Computed values

GGA-PBE predicts that TaCl₃ in C2/m, monoclinic has a local spin moment on Ta of 0.00 Bohr magnetons.